Simulation summary

| compound | symmetry | case | functional | remark | result |
|---|---|---|---|---|---|
| bare W(110) surface | - | C atom (in CO; bonded to O, and to 3 W of the surface) of reacted Mo(CO)6 (split into C5MoO5 (on W) and CO (on W)), coverage 0.88 per nm² | r2SCAN on r2SCAN+rVV10 geometries | other products may be lower | initial-state Bader charge of C (no core hole) 0.47 e; QTAIM charge of C in the presence of the core hole, including the hole's charge -0.17 e; increase in the adsorbate's Bader electron population with the core hole (an overestimate of the charge transfer) 1.09 |
| bare Mo(110) surface | - | C atom (bonded to 2 O, and to 2 Mo of the surface) of intact adsorbed CO2, coverage 0.89 per nm² | r2SCAN on r2SCAN+rVV10 geometries | at best metastable, as a reacted form is lower | initial-state Bader charge of C (no core hole) 0.80 e; QTAIM charge of C in the presence of the core hole, including the hole's charge -0.03 e; increase in the adsorbate's Bader electron population with the core hole (an overestimate of the charge transfer) 0.99 |
| hydroxylated α-cristobalite SiO₂(101) (single silanols, 4.9 OH/nm²) | - | C atom (in C6H19HfN4; bonded to 2 H, N and C; one of 2 alike) of the adsorbed product of the step O-Hf(NEtMe)3* + N2H4 → O-Hf(NEtMe)2(NHNH2)* + HNEtMe (earlier: Hf(NEtMe)4 binds at O-H and loses NEtMe as HNEtMe), coverage 0.61 per nm² | r2SCAN on r2SCAN+rVV10 geometries | the product may have lower forms | initial-state Bader charge of C (no core hole) 0.41 e; QTAIM charge of C in the presence of the core hole, including the hole's charge -0.74 e; increase in the adsorbate's Bader electron population with the core hole (an overestimate of the charge transfer) 0.08; CLS_max − CLS_min for C 1s over like atoms (initial state) 0.07 eV |
| bare Ru(0001) surface | - | C atom (in C9H9O3Ru; bonded to 2 H, C and Ru) of the adsorbed product of the step Ru(dmbd)(CO)3 → C9H9O3Ru* + H* (Ru(dmbd)(CO)3 dissociates at a C-H bond of one of the diene's methyls; dmbd = 2,3-dimethylbutadiene), coverage 0.99 per nm² | r2SCAN on r2SCAN+rVV10 geometries | the product may have lower forms | initial-state Bader charge of C (no core hole) -0.21 e; QTAIM charge of C in the presence of the core hole, including the hole's charge -1.15 e; increase in the adsorbate's Bader electron population with the core hole (an overestimate of the charge transfer) 0.67 |
| clean (0001)-oriented α-Al₂O₃ surface | - | C atom (bonded to 3 C and Ru; one of 2 alike) of intact adsorbed Ru(EtCp)2, coverage 0.73 per nm² | r2SCAN on r2SCAN+rVV10 geometries | - | initial-state Bader charge of C (no core hole) -0.07 e; QTAIM charge of C in the presence of the core hole, including the hole's charge -1.22 e; increase in the adsorbate's Bader electron population with the core hole (an overestimate of the charge transfer) 0.10 |
| a-HfO₂ with OH coverage of 6.7 nm⁻² | - | C atom (bonded to 3 H and Al; C-Al 1.96 Å) of intact adsorbed AlMe3, coverage 0.84 per nm² | r2SCAN on r2SCAN+rVV10 geometries | one small patch, and a learned potential made the glass; a bond of the surface opens | initial-state Bader charge of C (no core hole) -0.70 e; QTAIM charge of C in the presence of the core hole, including the hole's charge -1.34 e; increase in the adsorbate's Bader electron population with the core hole (an overestimate of the charge transfer) 0.08 |
| silicon (100) surface (2×1) whose dimers each carry one hydrogen atom and one OH group, with all the groups on the same side of the row | - | C atom (in CH3; bonded to 3 H, and to Si of the surface) of reacted AlMe3 (split into C2H7AlO (with OH from the slab, on O) and CH3 (on Si)), coverage 0.85 per nm² | r2SCAN on r2SCAN+rVV10 geometries | other products may be lower | initial-state Bader charge of C (no core hole) -0.65 e; QTAIM charge of C in the presence of the core hole, including the hole's charge -1.37 e; increase in the adsorbate's Bader electron population with the core hole (an overestimate of the charge transfer) 0.27 |
| bare (110) face of RuAl | - | C atom (bonded to 3 H and In) of intact adsorbed InMe3, coverage 1.00 per nm² | r2SCAN on r2SCAN+rVV10 geometries | at best metastable, as a reacted form is lower | initial-state Bader charge of C (no core hole) -0.37 e; QTAIM charge of C in the presence of the core hole, including the hole's charge -1.21 e; increase in the adsorbate's Bader electron population with the core hole (an overestimate of the charge transfer) 0.54 |
| bare NiSi(010), in the setting Pnma, whose b is the shortest axis | - | C atom (bonded to H and 2 C, and to Ni of the surface) of intact adsorbed acetylacetone (enol), coverage 0.89 per nm² | r2SCAN on r2SCAN+rVV10 geometries | the thin slab distorts; the surface is metastable, as it has a lower form | initial-state Bader charge of C (no core hole) -0.08 e; QTAIM charge of C in the presence of the core hole, including the hole's charge -1.23 e; increase in the adsorbate's Bader electron population with the core hole (an overestimate of the charge transfer) 0.70 |
| hydroxylated wurtzite ZnO(0001) (5.6 bridging OH/nm²) | - | C atom (in C5H7O2; bonded to O and 2 C; one of 2 alike) of reacted acetylacetone (enol) (split into C5H7O2 (on Zn) and H (on O)), coverage 0.92 per nm² | r2SCAN on r2SCAN+rVV10 geometries | the slab has an unscreened polarization field; other products may be lower; less sure, as electrons probably drifted into a level that the hole pulls down | QTAIM charge of C in the presence of the core hole, including the hole's charge -0.37 e; increase in the adsorbate's Bader electron population with the core hole (an overestimate of the charge transfer) 0.27 |
| 4H-SiC | P63mc | P on Si's site next to interstitial F, 4H polytype, charge 0, on the Si site with 4 C at 1.88 to 1.89 Å | r²SCAN | - | average Bader charge of 2 C atoms 1.6 Å from the defect center -2.33 e; average Bader charge of 2 Si atoms 2.2 Å from the defect center 2.75 e; Q_C (Bader, single atom at r = 2.5 Å from the defect centre) -2.70 e; Q_Si (Bader, single atom at r = 2.5 Å from the defect centre) 2.71 e; Q_Si (Bader, single atom at r = 2.6 Å from the defect centre) 2.70 e; Q_C (Bader, single atom at r = 2.6 Å from the defect centre) -2.47 e |
| bare Ir(111) | - | C atom (in C9H15Pt; bonded to 3 H and Pt; C-Pt 2.05 Å) of the adsorbed product of the step Pt(MeCp)Me3 → C9H15Pt* + H* (Pt(MeCp)Me3 dissociates at a C-H bond of the ring's methyl), coverage 0.98 per nm² | r2SCAN on r2SCAN+rVV10 geometries | the product may have lower forms | initial-state Bader charge of C (no core hole) -0.09 e |
| Si0.5Ge0.5(100)-(2×1), with one H on each dimer atom | - | C atom (bonded to 2 N, and to Si of the surface) of intact adsorbed 1,3-dimethylimidazol-2-ylidene, coverage 0.82 per nm² | r2SCAN on r2SCAN+rVV10 geometries | one random arrangement of the alloy; at best metastable, as a reacted form is lower; a bond of the surface opens; less sure, as electrons probably drifted into a level that the hole pulls down | QTAIM charge of C in the presence of the core hole, including the hole's charge -0.34 e; increase in the adsorbate's Bader electron population with the core hole (an overestimate of the charge transfer) 0.36 |
| bare Ge(100), with buckled dimers (p(2×2)) | - | C atom (in C2H6In; bonded to 3 H and In; one of 2 alike) of reacted InMe3 (split into C2H6In (on Ge) and CH3 (on Ge)), coverage 0.78 per nm² | r2SCAN on r2SCAN+rVV10 geometries | other products may be lower | initial-state Bader charge of C (no core hole) -0.41 e; QTAIM charge of C in the presence of the core hole, including the hole's charge -1.23 e; increase in the adsorbate's Bader electron population with the core hole (an overestimate of the charge transfer) 0.35; CLS_max − CLS_min for C 1s over like atoms (initial state) 0.09 eV |
| gaseous bis(cyclopentadienyl)dihydridotungsten (WCp2H2) | - | C atom (bonded to H, 2 C and W; one of 10 alike), isolated molecule | r2SCAN on r2SCAN+rVV10 geometries | - | initial-state Bader charge of C (no core hole) -0.23 e; QTAIM charge of C in the presence of the core hole, including the hole's charge -1.25 e; CLS_max − CLS_min for C 1s over like atoms (initial state) 0.20 eV |
| bare Al(111) | - | C atom (in C2H5; bonded to 2 H and C, and to Al of the surface) of reacted ZnEt2 (split into C2H5Zn (on Al) and C2H5 (on Al)), coverage 0.91 per nm² | r2SCAN on r2SCAN+rVV10 geometries | other products may be lower | initial-state Bader charge of C (no core hole) -0.63 e; QTAIM charge of C in the presence of the core hole, including the hole's charge -1.31 e; increase in the adsorbate's Bader electron population with the core hole (an overestimate of the charge transfer) 0.52 |
| bare amorphous InGaZnO4 | - | C atom (in C2H8NSi; bonded to 3 H and N; C-N 1.48 Å) of reacted SiH3(NMe2) (split into C2H8NSi (on O and Zn) and H (on Ga)), coverage 0.86 per nm² | r2SCAN on r2SCAN+rVV10 geometries | one small patch, and a learned potential made the glass; other products may be lower | initial-state Bader charge of C (no core hole) 0.35 e; QTAIM charge of C in the presence of the core hole, including the hole's charge -0.79 e; increase in the adsorbate's Bader electron population with the core hole (an overestimate of the charge transfer) 0.15 |